Simulation summary

At the DFT-PBEsol level, trigonal Ga8P4As3Sb (space group No. 156) (uniaxial strain ε = +1% along [11-20]) shows an atomic volume of 22.1 Å^3/atom.
According to BEEF-vdW, Fe4ZnGa3 (space group R-3m) has a magnetization M of 0.52 μ_B/atom.
At the BEEF-vdW level, tetragonal SrRbCl3 (space group No. 127) (remark: doubtful: it includes the strain energy of another functional's geometry) shows an E_form of -2.47 eV/atom.
At the SevenNet-l3i5 (machine-learned potential) level, hexagonal Ga2NiZr6 (space group No. 189) shows an atomic volume of 20.2 Å^3/atom.